According to r²SCAN, B2K2O6Zr (space group R-3m) (remark: doubtful) has a hole mass (harmonic mean over directions) of 1.755 m_e.
According to LDA, a neutral indium monovacancy (site 4 of 4) in As3Ga2In4P3 (space group P1) (simulation box of 24 atoms) (remark: doubtful) has a net spin moment of the cell of 0.001 μB and a largest spin moment on one atom of 0.000 μB.
At the r²SCAN level, a neutral aluminum monovacancy (site 1 of 4) in Al4GaInN6 (space group Cm) (simulation box of 24 atoms) shows a net spin moment of the cell of 3 μB and a largest spin moment on one atom of 0.535 μB.
According to GGA-PBE, the (10-10) facet of CrPTi (space group P-62m) (5.5 Å thick film) (remark: doubtful) has a mean distance to the nearest neighbour of 2.391 Å, a distance between the film's outermost nuclei of 4.137 Å and a shortest distance between two atoms of 2.269 Å.
According to GGA-PBE, AlInS3 (space group R32) has a lattice constant a of 6.385 Å and a lattice constant c of 17.10 Å.
Experimentally, O2Ti (rutile, P42/mnm) has a mean surface energy of 2.2 J/m² (anhydrous surface). According to r²SCAN, the (100) facet of O2Ti-II (space group Pbcn) (9.1 Å thick film) (remark: doubtful: it includes the strain energy of another functional's geometry) has a surface energy of 1.5 J/m2.
According to GGA-PBEsol, the (100) facet of Cu2O3Sr (space group Cmmm) (7.8 Å thick film) has a surface energy of 0.9 J/m2.
According to GGA-PBEsol, SnGe5N8 (space group Pm) has a mean distance from Sn to its 4 nearest neighbours of 1.992 Å and a mean distance from Ge to its 4 nearest neighbours of 1.854 Å.
At the r²SCAN level, the (11-20) surface of Al2PAs (space group R3m) (3.9 Å film) shows a calculated smallest direct gap of 2.578 eV.
According to GGA-PBE, the (001) facet of PtSn4 (space group Ccce) (6.5 Å thick film) has a mean distance to the nearest neighbour of 2.673 Å, a distance between the film's outermost nuclei of 5.017 Å and a shortest distance between two atoms of 2.658 Å.
According to GGA-PBE, a neutral Si vacancy (next to 1 Mo, 5 Si and 4 W) in W2MoSi6 (space group Fmmm) (27-atom cell, from the pure elements) has a defect formation energy of 2.7 eV.
According to r2SCAN+D3(BJ)-ATM, GeSiW (space group I4mm) has a volume of 14 Å³/atom.
At the GGA-PBEsol level, a neutral nitrogen monovacancy (next to 1 Ga and 3 In) in GaInN2 (space group P3m1) (simulation box of 32 atoms) shows a mean outward shift of the defect site's first shell of neighbours of -0.053 Å and a largest shift of a host atom of 0.154 Å.
At the HSEsol level, the (11-20) facet of Al2InNP2 (space group P3m1) (7.5 Å thick film) shows an ionization energy of 5.8 eV.
At the r²SCAN level, the (010) facet of CdO6V2 (space group C2/m) (5.4 Å thick film) shows an electron affinity of 4.9 eV.
At the HSE03 level, Al6As3PSb2 (space group Cm) shows a calculated widest gap near the Fermi level of 1.406 eV and a calculated gap between filled and empty levels of 1.406 eV.
At the GGA-PBE level, the (110) facet of Ga2InP3 (space group Cmc21) (11.7 Å thick film) shows an ionization energy of 5.3 eV.
At the GGA-PBE level, a neutral magnesium monovacancy (site 3 of 7) in AlMg14Zn (space group Amm2) (32-atom cell, chemical potentials of the pure elements) (remark: doubtful) shows a defect formation energy of 0.7 eV.
According to HSE, the (010) facet of NbO5V (space group Cm) (5.5 Å thick film) has an electron affinity of 4.3 eV.
According to r²SCAN, a neutral sulfur monovacancy (site 3 of 3) in Be3CdS3Se (space group P3m1) (simulation box of 32 atoms) has a mean outward shift of the defect site's first shell of neighbours of 0.021 Å and a largest shift of a host atom of 0.222 Å.
According to GGA-PBEsol, the (010) facet of GeS2Sn (space group Cm) (7.8 Å thick film) has a surface energy of 0.2 J/m2.
According to RPBE, the (100) facet of CNNb2 (space group C2/m) (20.0 Å thick film) (remark: doubtful: it includes the strain energy of another functional's geometry) has a surface energy of 1.2 J/m2.
At the GGA-PBE level, the neutral lithium interstitial in rock-salt SSr (space group Fm-3m) (simulation box of 32 atoms) (remark: doubtful: the moment doesn't fit the electron count, so bands are partly filled on this k-mesh) shows a net spin moment of the cell of 0.552 μB and a largest spin moment on one atom of 0.007 μB.
According to r²SCAN, Pb3Si2GeC6 (space group P31m) has an energy of formation of 0.8 eV/atom.